First-principles data

According to r2SCAN+rVV10, the band of the antisymmetric Si-C stretch of CH3 bonded to Si (mixed with the rock of CH3 bonded to Si; 2 modes per cell) at the reacting site after the step N-H* + SiMe3Cl → N-SiMe3* + HCl on β-Si3N4(0001) functionalized with NH2 at 6.0/nm² and NH at 6.0/nm² (A_cell = 1.5 nm²) (remark: such values missed their lab check in r2SCAN+rVV10; the product may have lower forms; less sure, as it couples to atoms that were held) has a harmonic wavenumber (intensity-weighted mean) of 687 cm-1 and a harmonic wavenumber with D in place of H of 556 cm-1. At the DFT (r2SCAN) level, a P monovacancy paired with a H interstitial in cubic indium phosphide (space group F-43m, No. 216) (charge +2, C3v symmetry, local vibrational mode: the highest of 2, mainly a stretch of In-H) shows a harmonic wavenumber of 1354 cm-1, a harmonic wavenumber (64-site cell, one k-point) of 1348 cm-1 and a harmonic wavenumber (D in place of the defect's H) of 962 cm-1. According to r2SCAN+rVV10, the band of the O-H stretch of OH bonded to Si (2 modes per cell) at the reacting site before the step O-SiMe3* + [AlMe2(OiPr)]2 → O-Al2Me3(OiPr)2* + SiMe4 (earlier: SiMe3(NMe2) binds at O-H and loses NMe2 as HNMe2) on (101) surface of α-cristobalite SiO2 with 4.9 Q³ silanols/nm² (A_cell = 1.6 nm²) (remark: such values missed their lab check in r2SCAN+rVV10) has a harmonic wavenumber (intensity-weighted mean) of 3781 cm-1, an anharmonic wavenumber (Morse estimate) of 3592 cm-1 and a harmonic wavenumber with D in place of H of 2754 cm-1. At the DFT (r2SCAN) level, Mg on Hf's site next to N on O's site in HfO2 (space group Pca21) (charge +3, at a 3-fold site of O, C1 symmetry, local vibrational mode: the highest of 3) (remark: its lab check passed, but had no case like this) shows a harmonic wavenumber of 1293 cm-1 and a harmonic wavenumber (¹⁵N in place of ¹⁴N at the defect's N) of 1269 cm-1. At the DFT (r2SCAN) level, a Cd atom occupying a Ga lattice site paired with a Si atom occupying a Ga lattice site in wurtzite gallium nitride (space group P63mc, No. 186) (charge 0, C1 symmetry, local vibrational mode: the 3rd highest of 10 found about its light atoms, mainly a stretch of N-Si) (remark: the defect has a further local mode, which wasn't calculated; may lie within the host's longitudinal optical band) shows a harmonic wavenumber of 770 cm-1, a harmonic wavenumber (³⁰Si in place of ²⁸Si at the defect's Si) of 766 cm-1 and a harmonic wavenumber (¹⁵N in place of ¹⁴N at an N 1.78 Å from the defect's Si) of 756 cm-1. According to rev-vdW-DF2, the band of the in-plane vibration of H bonded to three Ru (the lower in wavenumber of 2 such; one mode per cell) at the reacting site after the step SiHMe3 → SiMe3* + H* on pristine Ru(0001) (A_cell = 1.0 nm²) (remark: such values missed their lab check in r2SCAN+rVV10; the product may have lower forms) has a harmonic wavenumber of 781 cm-1. According to rev-vdW-DF2, the band of the bend of CH bonded to two C (mixed with the C-C stretch of CH bonded to two C; the 2nd highest in wavenumber of 9 such; one mode per cell) at the reacting site after the step Si-H* + SiPh(OMe)3 → Si-SiPh(OMe)2* + MeOH on dimerized Si(100) slab (2×1 reconstruction, one terminal H per dimer atom) (A_cell = 1.2 nm²) (remark: the product may have lower forms) has a harmonic wavenumber of 1419 cm-1. At the PBEsol at r2SCAN's lattice level, N on O's site next to interstitial Cu in alpha-Al2O3 (space group R-3c) (charge 0, C1 symmetry, local vibrational mode: the only one) (remark: its lab check passed, but had no case like this; may lie within the host's longitudinal optical band) shows a harmonic wavenumber of 881 cm-1.